r²SCAN+D3(BJ) run on Bi2InSbTe6 in No. 6 finished: volume = 33.5 A^3/atom
DFT (LDA) run on rutile-type silicon dioxide, (001) surface, 8.0 Å thick finished: ionization potential = 6.94 eV [experimental value: SiO2 (amorphous): ionisation energy = 9.4 eV]
rev-vdW-DF2 run on CdI2-type ferrous iodide finished: lattice parameter along the a axis = 3.960 Å, unit-cell parameter c = 6.628 Å [experimental value: a = 4.04, c = 6.74 Å (CdI2 type)]
PET-OMat-S (machine-learned potential) run on B8As4BiSb3 in No. 119 finished: heat of formation = 0.32 eV/atom
MACE-MPA-0+D3(BJ) (machine-learned potential) run on CsTlClI in No. 99 finished: heat of formation = -1.51 eV/atom
DFT (PBEsol) run on rock salt scandium mononitride in No. 225, (001) surface, 9.0 Å thick (remark: doubtful: it includes the strain energy of another functional's geometry) finished: surface energy per unit area = 1.38 J m-2
MACE-MPA-0 (machine-learned potential) run on rutile titania, N_O defect, 1 in every 16 substituted finished: substitution energy E_sub = 4.20 eV
DFT (PBE) run on Ti3Hf2C2N3 in No. 160, neutral V_Ti defect (site 3 of 3), supercell size: 40 atoms finished: average DOS within approximately ±0.4 eV of the Fermi level = 0.320 states/eV per atom
optB88-vdW run on Mg3AsSb in No. 25 (remark: doubtful: it includes the strain energy of another functional's geometry) finished: heat of formation = -0.51 eV/atom
DFT (PBE) run on MgCd2ZnS2O2 in No. 38, neutral V_Cd defect, 32-atom host supercell, chemical potentials taken from the elemental phases finished: E_form = 4.50 eV
PBE+D3(BJ) run on ScSbSe2Te in No. 160 finished: volume = 26.1 A^3/atom
DFT (PBEsol) run on VZn3 in No. 221 finished: average DOS within approximately ±0.2 eV of the Fermi level = 0.472 states/eV per atom, Fermi-surface average of vF = 3.742 10⁵ m/s
DFT (LDA) run on sphalerite-type cadmium selenide, (110) surface, 6.5 Å thick finished: EA = 4.48 eV [experimental value: CdSe (hexagonal, P63mc): electron affinity = 4.95 eV]
revPBE run on TaN in P-62m, (10-10) surface, 12.1 Å film finished: average DOS within approximately ±0.2 eV of the Fermi level = 0.350 states/eV per atom
DFT (PBE) run on K5SrCaP3 in No. 119 (remark: doubtful: the cell and its end members may not have kept one structure) finished: ΔH_mix relative to K5Ca2P3 (I4/mmm) and K5Sr2P3 (I4/mmm) = 5.366 meV per atom
PW91 run on rock-salt ZrC in Fm-3m finished: average DOS within approximately ±0.4 eV of the Fermi level = 0.159 states/eV per atom
DFT (LDA) run on cubic zirconium oxysulfide, (001) surface, 8.5 Å thick finished: EA = 3.10 eV
DFT (PBE) run on MgZnSSe in No. 156 finished: elastic constant C44 = 18.12 GPa
PBE0 run on molybdenite (molybdenum disulphide) in No. 194, +1.5% biaxial strain in the (0001) plane finished: calculated max. energy gap near EF = 2.020 eV, calculated energy separation between the highest filled and lowest empty states = 2.020 eV
DFT (PBEsol) run on LiCd, (111)-oriented slab, ca. 8 Å thick, outermost cadmium exchanged for indium finished: work function = 4.26 eV
DFT (PBEsol) run on CrPtTe2 in No. 164 finished: total magnetic moment per atom = 0.79 Bohr magnetons per atom
DFT (PBEsol) run on Pt2Mo-type VNi2, (100) surface, 6.2 Å thick finished: average DOS within approximately ±0.2 eV of the Fermi level = 1.174 states/eV per atom
optB88-vdW run on ordered Zr0.25Ti0.75O2 in No. 21, neutral V_O defect (site 3 of 3), 36-atom host supercell, chemical potentials taken from the elemental phases (remark: doubtful: it includes the strain energy of another functional's geometry) finished: E_form = 5.80 eV
DFT (LDA) run on Sr4PtAu3As4 in No. 194, neutral Sr_i defect, 24-atom host supercell, chemical potentials taken from the elemental phases (remark: doubtful: it includes the strain energy of another functional's geometry) finished: E_form = 1.39 eV
DFT (PBE) run on ordered Zr0.5Ti0.5N in No. 123 finished: average DOS within approximately ±0.2 eV of the Fermi level = 0.424 states/eV per atom, Fermi-surface average of vF = 7.201 10⁵ m/s
DFT (LDA) run on ordered GaSe0.5S0.5, nanosheet finished: calculated max. energy gap near EF = 2.078 eV, calculated energy separation between the highest filled and lowest empty states = 2.078 eV
DFT (PBEsol) run on RuS2 in Pnnm, (100) surface, 4.5 Å film finished: work function = 4.94 eV
PET-OMAD-S (machine-learned potential) run on Ti (titanium) in No. 225, neutral V_Ti defect, 27-atom host supercell, chemical potentials taken from the elemental phases finished: E_form = 1.62 eV [experimental value: Ti (P63/mmc): vacancy formation energy = 1.27 eV]
MACE-MPA-0 (machine-learned potential) run on HfZr2N3 in No. 12, (010) surface, 4.8 Å thick finished: surface energy per unit area = 2.64 J m-2
DFT (PBEsol) run on MgCdSSe in P3m1, (11-20) surface, 6.3 Å film finished: surface energy per unit area = 0.46 J m-2
DFT (PBE) run on IrCo3 in No. 187 finished: average DOS within approximately ±0.4 eV of the Fermi level = 1.163 states/eV per atom, spin polarization near the Fermi level = -26.24 %, largest local magnetic moment (spin contribution) = 1.710 Bohr magnetons
DFT (PBE) run on Sr2MgB2O6 in No. 12, (100) surface, 4.0 Å thick finished: surface energy per unit area = 0.94 J m-2